We ran r²SCAN on Sn3ZnTi5 (P6_3/mcm) and found that its density of states at the Fermi energy is 0.61 per eV per atom.
We ran r²SCAN on ZrYB4 (Immm) and found that its density of states at the Fermi energy is 0.20 per eV per atom.
We ran r²SCAN on PdCuAu2 (P4/mmm) and found that its density of states at the Fermi energy is 0.30 per eV per atom.
We ran r²SCAN on CoZrSc (Cm) and found that its density of states at the Fermi energy is 0.86 per eV per atom.